DFT results

When LiTaNb2O8 (space group Cm) is calculated with HSE (remark: doubtful: it includes the strain energy of another functional's geometry), the energy of mixing from LiNb3O8 and LiTa3O8 in the Cm structure is 9.871 meV/atom.